First-principles data

| formula | case | method | remark | log10 of the equilibrium fractional coverage by the intact molecule at 250 °C, ignoring reactions |
|---|---|---|---|---|
| amorphous SiO2 with 4.1 OH per nm² | bis(cyclopentadienyl)cobalt adsorbed on a full inhibitor layer of (dimethylamino)trimethylsilane (bound by SiMe3(NMe2) + H* → SiC3H9* + C2H7N; 2.8 per nm²), 1.45 nm² cell, gas at 10 Pa | transition-state theory on HSE06-D3(BJ)//r2SCAN+rVV10 | not checked against measurements; one patch of a glass that a learned potential made; the slab has a lower form; with estimated vibrations | -7.9 |